Formula; Space group; Functional; Result
Al3Cu3Sc2Zr; #38; r²SCAN; "3d-projected local density of states at the Fermi level per eV per scandium atom 0.79; 4d-projected local density of states at the Fermi level per eV per zirconium atom 1.05; 3d-projected local density of states at the Fermi level per eV per copper atom 0.093; 3p-projected local density of states at the Fermi level per eV per aluminum atom 0.30"
La3Co2Sn7; Cmmm; r²SCAN; "5d-projected local density of states at the Fermi level per eV per lanthanum atom 0.53; 4f-projected local density of states at the Fermi level per eV per lanthanum atom 0.12; 3d-projected local density of states at the Fermi level per eV per cobalt atom 1.23; 5s-projected local density of states at the Fermi level per eV per tin atom 0.055; 5p-projected local density of states at the Fermi level per eV per tin atom 0.30"
HfMg2Pd8; #12; r²SCAN; "5d-projected local density of states at the Fermi level per eV per hafnium atom 0.70; 4d-projected local density of states at the Fermi level per eV per palladium atom 0.29"
Ca3Ga9Pt2; #71; r²SCAN; "3d-projected local density of states at the Fermi level per eV per calcium atom 0.33; 5d-projected local density of states at the Fermi level per eV per platinum atom 0.23; 4s-projected local density of states at the Fermi level per eV per gallium atom 0.043; 4p-projected local density of states at the Fermi level per eV per gallium atom 0.25"
Al2Co2Mn2PtRh; #115; r²SCAN; "3d-projected local density of states at the Fermi level per eV per manganese atom 0.35; 3d-projected local density of states at the Fermi level per eV per cobalt atom 0.31; 4d-projected local density of states at the Fermi level per eV per rhodium atom 0.31; 5d-projected local density of states at the Fermi level per eV per platinum atom 0.12; 3p-projected local density of states at the Fermi level per eV per aluminum atom 0.17"
GaPd6W; #123; r²SCAN; "5d-projected local density of states at the Fermi level per eV per tungsten atom 1.83; 4d-projected local density of states at the Fermi level per eV per palladium atom 0.25; 4s-projected local density of states at the Fermi level per eV per gallium atom 0.025; 4p-projected local density of states at the Fermi level per eV per gallium atom 0.45"
Ge2NiPd; #31; r²SCAN; "3d-projected local density of states at the Fermi level per eV per nickel atom 0.35; 4d-projected local density of states at the Fermi level per eV per palladium atom 0.15; 4s-projected local density of states at the Fermi level per eV per germanium atom 0.064; 4p-projected local density of states at the Fermi level per eV per germanium atom 0.21"
InMg4Sc3; #71; r²SCAN; "3d-projected local density of states at the Fermi level per eV per scandium atom 1.08; 5s-projected local density of states at the Fermi level per eV per indium atom 0.007; 5p-projected local density of states at the Fermi level per eV per indium atom 0.21"
Cu4MgSr; #216; r²SCAN; "4d-projected local density of states at the Fermi level per eV per strontium atom 1.37; 3d-projected local density of states at the Fermi level per eV per copper atom 0.20"
B4Ru4Sr; #86; r²SCAN; "4d-projected local density of states at the Fermi level per eV per strontium atom 0.31; 4d-projected local density of states at the Fermi level per eV per ruthenium atom 1.36; 2p-projected local density of states at the Fermi level per eV per boron atom 0.21"
InS6Se2Ti5; #12; r²SCAN; "5s-projected local density of states at the Fermi level per eV per indium atom 0.031; 5p-projected local density of states at the Fermi level per eV per indium atom 0.089; 3d-projected local density of states at the Fermi level per eV per titanium atom 0.85; 4p-projected local density of states at the Fermi level per eV per selenium atom 0.10; 3p-projected local density of states at the Fermi level per eV per sulfur atom 0.058"
N8Ti7Zr; #225; r²SCAN; "4d-projected local density of states at the Fermi level per eV per zirconium atom 0.35; 3d-projected local density of states at the Fermi level per eV per titanium atom 0.79; 2p-projected local density of states at the Fermi level per eV per nitrogen atom 0.11"
Ba2PdZn3; Fmmm; r²SCAN; "5d-projected local density of states at the Fermi level per eV per barium atom 0.77; 4d-projected local density of states at the Fermi level per eV per palladium atom 0.11; 3d-projected local density of states at the Fermi level per eV per zinc atom 0.006"
AlIn2Pt3Zr3; #38; r²SCAN; "4d-projected local density of states at the Fermi level per eV per zirconium atom 0.40; 5d-projected local density of states at the Fermi level per eV per platinum atom 0.10; 5s-projected local density of states at the Fermi level per eV per indium atom 0.012; 5p-projected local density of states at the Fermi level per eV per indium atom 0.12; 3p-projected local density of states at the Fermi level per eV per aluminum atom 0.089"
AlCa2Cu2; #71; r²SCAN; "3d-projected local density of states at the Fermi level per eV per calcium atom 0.35; 3d-projected local density of states at the Fermi level per eV per copper atom 0.082; 3p-projected local density of states at the Fermi level per eV per aluminum atom 0.71"
PdPu; #62; r²SCAN; "6d-projected local density of states at the Fermi level per eV per plutonium atom 0.69; 5f-projected local density of states at the Fermi level per eV per plutonium atom 1.33; 4d-projected local density of states at the Fermi level per eV per palladium atom 0.13"
IrMgSc; #107; r²SCAN; "3d-projected local density of states at the Fermi level per eV per scandium atom 0.095; 5d-projected local density of states at the Fermi level per eV per iridium atom 0.049"
LaRuSn; #12; r²SCAN; "5d-projected local density of states at the Fermi level per eV per lanthanum atom 0.20; 4f-projected local density of states at the Fermi level per eV per lanthanum atom 0.051; 4d-projected local density of states at the Fermi level per eV per ruthenium atom 0.54; 5s-projected local density of states at the Fermi level per eV per tin atom 0.028; 5p-projected local density of states at the Fermi level per eV per tin atom 0.24"
Ga3IrNi2Ti3; #189; r²SCAN; "3d-projected local density of states at the Fermi level per eV per titanium atom 0.57; 3d-projected local density of states at the Fermi level per eV per nickel atom 0.45; 5d-projected local density of states at the Fermi level per eV per iridium atom 0.26; 4s-projected local density of states at the Fermi level per eV per gallium atom 0.011; 4p-projected local density of states at the Fermi level per eV per gallium atom 0.16"
Co5Fe; #2; r²SCAN; "3d-projected local density of states at the Fermi level per eV per iron atom 0.42; 3d-projected local density of states at the Fermi level per eV per cobalt atom 0.77"
Y2MnRuSi2; P-4m2; r²SCAN; "4d-projected local density of states at the Fermi level per eV per yttrium atom 0.49; 3d-projected local density of states at the Fermi level per eV per manganese atom 0.22; 4d-projected local density of states at the Fermi level per eV per ruthenium atom 0.44; 3p-projected local density of states at the Fermi level per eV per silicon atom 0.18"
Ge2In3Mg3Ni; #189; r²SCAN; "3d-projected local density of states at the Fermi level per eV per nickel atom 0.12; 5s-projected local density of states at the Fermi level per eV per indium atom 0.041; 5p-projected local density of states at the Fermi level per eV per indium atom 0.13; 4s-projected local density of states at the Fermi level per eV per germanium atom 0.018; 4p-projected local density of states at the Fermi level per eV per germanium atom 0.36"
AsSi3Te4Y8; #166; r2SCAN+rVV10; "4d-projected local density of states at the Fermi level per eV per yttrium atom 0.27; 3p-projected local density of states at the Fermi level per eV per silicon atom 0.075; 4s-projected local density of states at the Fermi level per eV per arsenic atom 0.001; 4p-projected local density of states at the Fermi level per eV per arsenic atom 0.034; 5s-projected local density of states at the Fermi level per eV per tellurium atom 0.001; 5p-projected local density of states at the Fermi level per eV per tellurium atom 0.043"
Al4Rh2Sc5; #55; r²SCAN; "3d-projected local density of states at the Fermi level per eV per scandium atom 0.55; 4d-projected local density of states at the Fermi level per eV per rhodium atom 0.28; 3p-projected local density of states at the Fermi level per eV per aluminum atom 0.37"